| Compound | System | Functional | Remark | Mean O 1s ΔBE (initial state, same atoms, defective minus defect-free) [eV] |
|---|---|---|---|---|
| low-density a-InGaZnO4 model with ρ = 4.75 g·cm⁻³ | 6 non-hydroxyl O atoms (those within 4 Å of the defect) at interstitial H (charge +1; as a hydroxyl; nearest metals Zn at 2.6 Å, Zn at 2.6 Å and In at 3.1 Å) | r2SCAN meta-GGA | not checked against measurements; a learned potential made the glass; without the cell's charged background, about 0.2 eV higher per unit of positive charge | 0.20 |